DFT results

[r2SCAN+rVV10] P4/nmm CuMnAs(110) on Cmcm BaPdS2(110) (remark: this method failed a lab check: work of separation): work of separation W_sep = 1.28 J/m2
[r2SCAN+rVV10] thorium dioxide (111) [Fm-3m] with a NaInSe2(11-20) [R-3m] overlayer, coincidence cell 3: work of separation W_sep = 0.452 J/m2, closest atomic contact across the interface = 2.25 Å, interfacial dipole = 0.776 eV
[r2SCAN+rVV10] Ba3P2O8(0001) [R-3m] with a tantalum diboride (0001) [P6/mmm] overlayer: closest atomic contact across the interface = 3.44 Å, interfacial dipole = 1.81 eV
[r2SCAN+rVV10] rubidium iodide (110) [Fm-3m] with a CuAl(11-2) [C2/m] overlayer, coincidence cell 3: closest atomic contact across the interface = 2.78 Å, interfacial dipole = 1.34 eV
[r2SCAN+rVV10] InGaP2(100) [P-4m2] [zincblende (110)] with a lanthanum rhodate (001) [Pnma] overlayer: work of separation W_sep = 2.03 J/m2, closest atomic contact across the interface = 1.90 Å, interfacial dipole = -0.725 eV
[r2SCAN+rVV10] lanthanum monoselenide (100) [Fm-3m] with a thorium monoselenide (100) [Fm-3m] overlayer: work of separation W_sep = 1.57 J/m2, closest atomic contact across the interface = 2.97 Å, work function difference (film minus the substrate) = 0.321 eV
[r2SCAN+rVV10] indium phosphide (110) [F-43m] with a barium hydride bromide (001) [P4/nmm] overlayer: work of separation W_sep = 0.219 J/m2, closest atomic contact across the interface = 2.97 Å, interfacial dipole = -0.452 eV
[r2SCAN with HSE06 band edges] Ru3Ir on amorphous HfO2 (remark: a learned potential made the glass; doubtful): φBp = 3.41 eV
[r2SCAN+rVV10] cesium azide (100) [I4/mcm] with an Ir2Si(001) [Pnma] overlayer (remark: this method failed a lab check: work of separation): work of separation W_sep = 0.683 J/m2
[r2SCAN+rVV10 with HSE06 band edges] NaHoS2(10-14) [R-3m]/sodium chloride (100) [Fm-3m] heterojunction (remark: 4f levels left out): hole barrier from the film into the substrate = 2.57 eV, electron barrier from the substrate into the film = -1.01 eV
[r2SCAN+rVV10] indium(101)/Ti-ended calcium titanate (010) interface (remark: this method failed a lab check: a work of adhesion's change between two substrates): work of separation W_sep = 0.640 J/m2, min(W_sep, 2γ_metal) = 0.637 J/m2, Young contact angle θY = 76.5 deg
[r2SCAN+rVV10] NbRuSb(110) [F-43m] with a boron subarsenide (10-11) [R-3m] overlayer: work of separation W_sep = 2.64 J/m2, closest atomic contact across the interface = 2.36 Å, interfacial dipole = 1.35 eV
[HSE06 with spin–orbit coupling] germanium/In0.125Ga0.875As0.125P0.625Sb0.25 heterojunction grown on Ge(110): hole barrier from the first layer into the second layer = 0.466 eV, calculated band gap Eg of the first layer = 0.716 eV, calculated band gap Eg of the second layer = 1.48 eV
[r2SCAN+rVV10] Pm-3n Mo3Ga(100) on Pnma TiSi(110), fit 2: work of separation W_sep = 4.25 J/m2, closest atomic contact across the interface = 2.39 Å, work function difference (film minus the substrate) = -0.191 eV
[r2SCAN+rVV10] magnesium fluoride (100) [P42/mnm] with a silver sulfate (111) [Fddd] overlayer: work of separation W_sep = 0.398 J/m2, closest atomic contact across the interface = 2.14 Å, interfacial dipole = -0.594 eV
[r2SCAN+rVV10 with HSE06 band edges] barium telluride (100) [Fm-3m]/lanthanum oxide (0001) [P-3m1] heterojunction: hole barrier from the film into the substrate = 1.97 eV, electron barrier from the substrate into the film = -1.26 eV